Formula & Space group & System & Method & Remark & Result \\
\hline
CaTe$_{2}$O$_{5}$ & P2$_{1}$/c & holes & HSE06 with spin–orbit coupling & - & (S²σ/τ)_max at T = 300 K 6.5 ×10¹⁰ W/(m K² s); (S²σ/τ)_max at T = 600 K 8.3 ×10¹⁰ W/(m K² s); (S²σ/τ)_max at T = 900 K 9.3 ×10¹⁰ W/(m K² s) \\
Ca$_{2}$VO$_{3}$(AsO$_{4}$) & Cm & calculated at 300 K & DFT-r2SCAN & - & lattice heat conductivity 3.9 W/(m K); isotopically pure lattice thermal conductivity 3.9 W/(m K); phonon thermal conductivity κ$_{ph}$ in grains of size 100 nm 3.1 W/(m K); lattice thermal diffusivity 1.9 mm²/s; heat-capacity-weighted relative anharmonic linewidth (% of phonon frequency) 2.9 \\
melt-quenched amorphous Sb–Te (24 at.% Sb and 76 at.% Te) & - & - & r²SCAN with HSE06's shift & - & calculated Tauc gap 0.746 eV \\
Ti$_{2}$FeNiSb$_{2}$ (titanium iron nickel antimonide) & R3m & electrons & HSE06 with spin–orbit coupling & - & (S²σ/τ)_max at T = 300 K 35 ×10¹⁰ W/(m K² s); (S²σ/τ)_max at T = 600 K 53 ×10¹⁰ W/(m K² s); (S²σ/τ)_max at T = 900 K 55 ×10¹⁰ W/(m K² s) \\
YWB4 & Pbam & holes & r²SCAN with spin–orbit coupling & The undoped crystal's own electrons and holes change the coefficient by 10 μV/K or more up to 10¹⁸ per cm³ at 300 K, up to 10¹⁹ at 600 K and up to 10²⁰ at 900 K, and the second set's often at heavier doping and lower temperature too. Those values, of which some even have their sign reversed, hang on the gap, and on giving electrons and holes the same relaxation time. r2SCAN usually makes a gap too narrow. HSE06 gives these bands a gap of 0.44 eV & thermopower S with 1e+18 carriers/cm³ at 600 K -1 μV/K \\
ZnS (zinc sulfide) & P3m1 & holes & r²SCAN with spin–orbit coupling & - & thermopower S with 1e+18 carriers/cm³ at 600 K 674 μV/K; thermopower S with 1e+19 carriers/cm³ at 600 K 476 μV/K; thermopower S with 1e+20 carriers/cm³ at 600 K 283 μV/K; thermopower S with 1e+21 carriers/cm³ at 600 K 116 μV/K \\
V$_{2}$NiRh$_{5}$ intermetallic & I4/mmm & - & DFT-r2SCAN & - & spin-wave stiffness constant D 514 meV Å²; exchange stiffness A 1.5 pJ/m \\
(In$_{0.75}$Sc$_{0.25}$)$_{2}$O$_{3}$ & Ia-3 & random alloy & DFT-HSE06 & - & calculated band gap bowing parameter -0.26 eV \\
Ni$_{4}$CuAl$_{3}$ intermetallic & P4/mmm & - & DFT-r2SCAN & - & universal anisotropy factor A$_{U}$ 6.7 \\
ordered CrAs$_{0.25}$P$_{0.75}$ & Pmm2 & - & r²SCAN with spin–orbit coupling & - & magnetocrystalline anisotropy coefficient 0.12 MJ/m³; anisotropy energy E$_{ani}$ 0.023 meV per magnetic atom \\
Fd-3m Ge(110) on F-43m AlP(110) & - & - & r²SCAN+rVV10 with HSE06 band edges & this method missed its lab check & conduction band offset ΔE$_{c}$ (positive if lower in AlP) 0.30 eV \\
CrNiRhPt intermetallic & Pmmm & - & r²SCAN with spin–orbit coupling & - & magnetocrystalline anisotropy coefficient 2.88 MJ/m³; anisotropy energy E$_{ani}$ 0.48 meV per magnetic atom; anisotropy field 23 T; κ (magnetic hardness) 5.98; BH_max limit 20 kJ/m³ \\